{"compound": "Ir6Cu3Mg2Zn", "space_group": "Cmm2", "method": "vdW-DF-cx", "remark": "doubtful: it includes the strain energy of another functional's geometry", "formation energy referenced to the P4mm phases of Ir2CuZn and Ir2CuMg [meV/atom]": -7.888}
{"compound": "Ba2ZrNbO6", "space_group": "Fm-3m", "method": "PBEsol", "lowest optical phonon frequency at Γ (imaginary shown as negative) [cm-1]": 104.9, "e-ph coupling constant": 0.181, "electron mean free path at 300 K [nm]": 15.35}
{"compound": "GaP", "space_group": "P42/mnm", "experiment": "GaP (F-43m): refractive index = 3.31; GaP (zincblende, F-43m): electronic permittivity = 9.09 (300 K)", "method": "r2SCAN+D3(BJ)", "ε_∞ (isotropic average)": 8.824, "orientationally averaged refractive index in the long-wavelength limit": 2.970}
{"compound": "LaNbAl4", "space_group": "F-43m", "system": "on the lattice of ScNbAl4", "method": "MACE-MPA-0 (machine-learned potential)", "lowest optical phonon frequency at Γ (imaginary shown as negative) [cm-1]": 125.7}
{"compound": "HfTa2AlC4", "space_group": "Pmmm", "method": "PBEsol", "Debye characteristic temperature from elastic data [K]": 607.7}
{"compound": "SnGe2S5Te", "space_group": "P1", "system": "on the lattice of Hf2SnS5Te", "method": "rVV10", "lowest optical phonon frequency at Γ (imaginary shown as negative) [cm-1]": 45.05}
{"compound": "Nb4AuSiC2", "space_group": "P-6m2", "method": "PBEsol", "remark": "without LO-TO splitting", "highest Γ-point phonon frequency [cm-1]": 640}
{"compound": "RbNa2SbO4", "space_group": "I-42m", "system": "+1% biaxial strain in the (001) plane", "method": "MACE-MPA-0+D3(BJ) (machine-learned potential)", "V/N [Å3/atom]": 17}
{"compound": "Te4Sb3AsCl4", "space_group": "Cm", "method": "DSH", "calculated smallest direct gap [eV]": 1.247}
{"compound": "CaFe3ZnAl", "space_group": "P2/m", "method": "optB88-vdW", "electronic DOS in a window of about ±0.2 eV centered on the Fermi energy [states/eV per atom]": 0.936, "DOS spin polarization near E_F [%]": -48.70, "maximum local spin moment [μ_B]": 2.100}
{"compound": "Cu2Ga2S3Se", "space_group": "Cm", "method": "r2SCAN+rVV10", "CBM effective mass [m_0]": 0.10}
{"compound": "Hf4IrAu", "space_group": "P4/mmm", "method": "PET-OMat-S (machine-learned potential)", "bulk modulus [GPa]": 147}
{"compound": "Hf2GeAs3", "space_group": "P-4m2", "method": "r²SCAN", "E_f [eV per atom]": -0.8}
{"compound": "Pb2HfSnO6", "space_group": "Imm2", "method": "r²SCAN", "lowest optical phonon frequency at Γ (imaginary shown as negative) [cm-1]": -30.68, "ε_∞ (isotropic average)": 5.173, "orientationally averaged refractive index in the long-wavelength limit": 2.274}
{"compound": "alpha-Sr2VO4", "system": "+1.6% biaxial strain in the (100) plane", "method": "AM05", "net magnetic moment μ [μ_B/atom]": 0.1}
{"compound": "Fe2Al3Ga", "space_group": "C2", "system": "+0.5% biaxial strain in the (001) plane", "method": "r²SCAN", "V/N [Å3/atom]": 13}
{"compound": "ZrNi6Al", "space_group": "P4/mmm", "system": "at 8 GPa", "method": "WC", "calculated bandgap [eV]": 0.0}
{"compound": "RhNiHg2", "space_group": "P4/mmm", "method": "PBEsol", "bulk modulus [GPa]": 164}
{"compound": "In8P3As4Sb", "space_group": "Pm", "method": "PBEsol", "remark": "without LO-TO splitting", "highest Γ-point phonon frequency [cm-1]": 313}
{"compound": "Nd2AuZnSi2", "space_group": "P-6m2", "system": "at 2 GPa", "method": "PBEsol+U", "electronic DOS in a window of about ±0.2 eV centered on the Fermi energy [states/eV per atom]": 0.631, "DOS spin polarization near E_F [%]": 11.05, "maximum local spin moment [μ_B]": 2.958}
{"compound": "CuIn", "space_group": "P63/mmc", "system": "-3% uniaxial strain along [1-100]", "method": "r²SCAN", "electronic DOS in a window of about ±0.2 eV centered on the Fermi energy [states/eV per atom]": 0.412, "mean Fermi speed [10⁵ m/s]": 10.60, "elastic strain energy [meV/atom]": 2.074, "axial stress under uniaxial loading (tensile positive) [GPa]": -1.075}
{"compound": "O3-NaCoO2", "space_group": "R-3m", "system": "-1% biaxial strain in the (0001) plane", "method": "LDA", "V/N [Å3/atom]": 9}
{"compound": "Zr4Ta4ZnAu3", "space_group": "I4mm", "method": "SOGGA", "V/N [Å3/atom]": 18}
{"compound": "HfTiSe4", "space_group": "Pmn21", "system": "on the lattice of HfTiS4", "method": "r²SCAN", "remark": "doubtful: the result may have an error that comes from the set-up or the analysis", "avg. 1NN shell distance (Se site) [Å]": 2.503}